Computed values

crystal & symmetry & system & theory & remark & γ$_{surf}$ [J/m2] \\
\hline
CoSn4 & Ccce & (010) surface, 17.2 Å film & vdW-DF3-opt1 & doubtful: it includes the strain energy of another functional's geometry & 0.65 \\